DFT results

Calculations on PdCuGa2 in P4/mmm with PET-OMAD-S (machine-learned potential) yield a stiffness matrix element C44 of 36.41 GPa, a ν_VRH of 0.396, a longitudinal acoustic velocity (polycrystalline average) of 4.264 km/s, a polycrystalline transverse sound velocity of 1.767 km/s and a Debye temperature from elastic wave velocities of 248.4 K.

Calculations on Ga4PAsSb2 in P3m1 with DFT (PBEsol) yield a stiffness matrix element C44 of 28.73 GPa, a ν_VRH of 0.262, an empirical Vickers hardness estimate of 5.161 GPa, a longitudinal acoustic velocity (polycrystalline average) of 4.499 km/s, a polycrystalline transverse sound velocity of 2.554 km/s and a Debye temperature from elastic wave velocities of 289.5 K.

With PET-MAD-S 1.6 (machine-learned potential), we obtain for RaSr2Se3 in P-3m1 a stiffness matrix element C44 of 32.51 GPa, a ν_VRH of 0.237, a longitudinal acoustic velocity (polycrystalline average) of 3.757 km/s, a polycrystalline transverse sound velocity of 2.206 km/s and a Debye temperature from elastic wave velocities of 225.2 K.

Calculations on Mg5S3Te2 in I-4m2 with MACE-MPA-0 (machine-learned potential) yield a stiffness matrix element C44 of 22.07 GPa, a ν_VRH of 0.352, a longitudinal acoustic velocity (polycrystalline average) of 4.886 km/s, a polycrystalline transverse sound velocity of 2.336 km/s and a Debye temperature from elastic wave velocities of 259.2 K.

Calculations on BaMgAu2Zn in I-4m2 with MACE-MPA-0 (machine-learned potential) yield a stiffness matrix element C44 of 24.79 GPa, a ν_VRH of 0.327, a longitudinal acoustic velocity (polycrystalline average) of 2.876 km/s, a polycrystalline transverse sound velocity of 1.458 km/s and a Debye temperature from elastic wave velocities of 167.3 K.

With DFT (PBEsol), we obtain for Cs2RuZnC6N6 in Fm-3m a stiffness matrix element C44 of 1.95 GPa and a ν_VRH of 0.436.

With PET-OMat-S (machine-learned potential), we obtain for TiV2Mn3 in P4/mmm a stiffness matrix element C44 of 68.25 GPa, a ν_VRH of 0.301, a longitudinal acoustic velocity (polycrystalline average) of 6.739 km/s, a polycrystalline transverse sound velocity of 3.595 km/s and a Debye temperature from elastic wave velocities of 517.9 K.

With PET-OMat-S (machine-learned potential), we obtain for AgCuAl2 in I-4m2 a stiffness matrix element C44 of 7.59 GPa, a ν_VRH of 0.424, a longitudinal acoustic velocity (polycrystalline average) of 4.172 km/s, a polycrystalline transverse sound velocity of 1.512 km/s and a Debye temperature from elastic wave velocities of 206.3 K.

Calculations on TaOsP in P-62m with PET-MAD-S 1.6 (machine-learned potential) yield a stiffness matrix element C44 of 69.47 GPa, a ν_VRH of 0.330, a longitudinal acoustic velocity (polycrystalline average) of 5.001 km/s, a polycrystalline transverse sound velocity of 2.519 km/s and a Debye temperature from elastic wave velocities of 345.9 K.

Calculations on La2C in P4/mmm with SevenNet-0 (machine-learned potential) yield a stiffness matrix element C44 of 17.03 GPa, a ν_VRH of 0.310, a longitudinal acoustic velocity (polycrystalline average) of 3.893 km/s, a polycrystalline transverse sound velocity of 2.041 km/s and a Debye temperature from elastic wave velocities of 229.0 K.

With MACE-MPA-0 (machine-learned potential), we obtain for CsCu4P3 in R-3m a stiffness matrix element C44 of 21.19 GPa, a ν_VRH of 0.299, a longitudinal acoustic velocity (polycrystalline average) of 4.140 km/s, a polycrystalline transverse sound velocity of 2.217 km/s and a Debye temperature from elastic wave velocities of 275.3 K.

With PET-OMAD-S+D3(BJ) (machine-learned potential), we obtain for H6S2IBr in R3m a stiffness matrix element C44 of 12.56 GPa, a highest zone-center phonon frequency of the computed cell of 2097 cm-1, a formation energy referenced to the R3m phases of H3SBr and H3SI of 1.613 meV per atom and a ν_VRH of 0.287.